WOCl2(ads) → WCl2(ads) + O(ads) on Si-terminated tetragonal WSi2(112) by RPBE//rev-vdW-DF2 → activation barrier relative to the adsorbed reactant 0.61 eV
bare Ru(0001), C atom (bonded to O, and to Ru of the surface) of intact adsorbed CO, coverage 0.99 per nm² by r2SCAN on r2SCAN+rVV10 geometries → ground-state partial charge on C from Bader analysis 0.89 e, QTAIM charge of C in the presence of the core hole, including the hole's charge 0.23 e, screening electrons gained by the adsorbate with the core hole (Bader count, which overstates charge transfer) 1.06
H/Si0.5Ge0.5(100)-(2×1) (two H per dimer, one on each atom), reaction Ge2H6 → GeH3* + GeH3* (opening one of the surface's Si-Ge bonds), 1.22 nm² cell by HSE06-D3(BJ)//r2SCAN+rVV10 (remark: not checked against measurements; one random arrangement of the alloy) → reaction energy to the adsorbed products, relative to the separated reactants 0.95 eV
V_Al–O_N at the 180° (10-10) DW in w-AlN, the zigzag inversion boundary IDB*, charge -2, defect at (0.333, 0.667, 0) and (0.333, 0.667, -0.5) of the non-polar parent's cell, one defect per 93 Å² of wall by r2SCAN+rVV10 → min. O bond length (most stable DW site) 1.82 angstrom, AIM charge of O (Bader partitioning) at its optimal site at the domain wall -1.77 e, shortest bond distance around O in the more stable domain 1.81 angstrom, QB(O), lower-energy domain -1.76 e
NH2OH + Sn(OH)3(OSn(OH)3) → Sn(OH)3(ONH2) + Sn(OH)4 (in water), undissociated molecules at 1 mol/L in pure water, no explicit solvent by PBE0-D3(BJ)/SMD//B3LYP-D4 (remark: checked against only a few measurements) → free-energy change ΔG from reactants to products at 25 °C 8.1 kJ mol⁻¹
aluminum on Mo sites in the tetragonal MoSi2(110) / Ti-terminated TiN(111) coincidence interface, one solute atom per 0.71 nm², matched at 4:9 surface cells, rotated by 0.1°, TiN strained by 0.9% and 0.6% by DFT (r2SCAN) (remark: this method missed its lab check; an idealized interface, with no sites tried inside the TiN; the conductor would break within itself first) → change in Griffith work of interfacial separation per solute atom (Rice-Wang, negative if embrittling), solute on the MoSi2 fracture surface -1.05 eV, W_sep(segregated) − W_sep(clean) per unit area, solute on the MoSi2 fracture surface -0.24 J m-2
Sc + Kr system (two neutral atoms in free space), lowest electronic state found, positive if the Kr end is positive by scalar-relativistic r2SCAN → electric dipole moment μ(r = 2 Å) 2.62 D, electric dipole moment μ(r = 2.2 Å) 3.50 D, electric dipole moment μ(r = 2.4 Å) 3.93 D, electric dipole moment μ(r = 2.6 Å) 2.87 D, electric dipole moment μ(r = 2.8 Å) 2.57 D, electric dipole moment μ(r = 3 Å) 2.17 D
gas-phase dissociative ionization e⁻ + WOCl4(NCMe) → WOCl4 + MeCN⁺ + 2 e⁻, NCMe: acetonitrile by r2SCAN-D4//ωB97X-D3(BJ) (remark: not checked against measurements) → thermochemical onset at 0 K 12.35 eV
ZnInGaO4 in R3m, F on O's site, on the 3a site with 1 Ga + 3 Zn neighbours at a mean 1.98 Å, in the growth that favours it most, with chemical potentials relative to the elements of -3.83 eV for F and -3.07 eV for O by r2SCAN with HSE06 band edges + a hydrogenic model with r2SCAN's band mass (remark: not checked against measurements) → defect formation energy ΔHD,q (q = 0, EF = EV) 0.21 eV
hydroxylated (101) surface of α-cristobalite SiO2 with 4.9 single silanol groups nm⁻², etch step (*O)2(*S)SiF + H2O(g) → (*O)(*S)SiF(OH) + *OH (H2O breaking the Si-O back bond; S in place of one of the site's O neighbours), 1.63 nm² cell by transition-state theory on HSE06-D3(BJ)//r2SCAN+rVV10 (remark: r2SCAN+rVV10 missed its lab check on barriers) → log10(rate/s⁻¹) per free site, from the gas at 1 Torr and 25 °C -19.3, log10(rate/s⁻¹) per free site, from the gas at 1 Torr and 250 °C -10.3, log10(rate/s⁻¹) per free site, from the gas at 1 Torr and 600 °C -5.3, log10 k_ads→TS (s⁻¹) at 25 °C, adsorbed state as reactant -18.4, log10 k_ads→TS (s⁻¹) at 250 °C, adsorbed state as reactant -5.5, log10 k_ads→TS (s⁻¹) at 600 °C, adsorbed state as reactant 1.4
an isolated pair of neutral Os and Pb atoms, lowest electronic state found, the interaction energy over the bare nuclei's repulsion by scalar-relativistic r2SCAN (remark: not checked against measurements; lacks spin-orbit coupling, which matters here) → screening function Φ(R = 2 Å) 3.35e-05, screening function Φ(R = 2.2 Å) -4.48e-05, screening function Φ(R = 2.4 Å) -7.74e-05
gas-phase reaction GaHEt2 → GaHEt + Et by r2SCAN-D4//PBE0-D3(BJ) (remark: not checked against measurements) → reaction enthalpy for bond cleavage at 298 K 267.2 kJ mol⁻¹
orthorhombic WAlB in #63 by DFT (r2SCAN) (remark: not checked against measurements) → electron-phonon interaction constant lambda 0.252, transport e-ph coupling strength in the a direction, λtr,a 0.252, b-axis transport EPC constant 0.271, c-axis transport electron–phonon coupling constant 0.246, Allen-Dynes logarithmic average phonon frequency 24.6 meV
O vacancy near the SiO2/GaN interface, polar faces of GaN, 4.4 Å into the amorphous SiO2 from interface 1, the Ga face, (0001), of GaN against SiO2, at a site bonded to 2 Si, Fermi level at the VBM of GaN, against O2 molecules by DFT (r2SCAN) (remark: one site in one model; a nearby site is lower; a lower state of another sort isn't counted; not checked against measurements) → defect formation energy in charge state +1 5.03 eV
fluorinated (111) surface of cubic bixbyite In2O3, 3.4 F atoms/nm², reaction In* + F* + C2H6(g) → In(C2H5)* + HF(g) at a top In atom (originally bonded to 3 O and 3 F), 1.78 nm² cell by RPBE//r2SCAN+rVV10 (remark: not checked against measurements; a state may be metastable) → reaction energy of the ligand's uptake 2.18 eV
bare W(110) slab, reaction Hf(OtBu)4 → C16H35HfO4* + H* (by C-H scission; Hf(OtBu)4 = tetrakis(tert-butoxo)hafnium) at a full inhibitor layer of acetic acid (bound by AcOH → C2H3O2* + ½ H2; 7.4 per nm²), less one molecule per cell,, 1.48 nm² cell, gas at 10 Pa by transition-state theory on rev-vdW-DF2//r2SCAN+rVV10 (remark: not checked against measurements; a higher saddle may lie on the way; assumes that the H is carried off; with estimated vibrations) → log10 of the net rate per site in s⁻¹ at 150 °C, ignoring competing reactions -40.4, log10 of the net rate per site in s⁻¹ at 250 °C, ignoring competing reactions -34.0, log10 of the net rate per site in s⁻¹ at 350 °C, ignoring competing reactions -29.8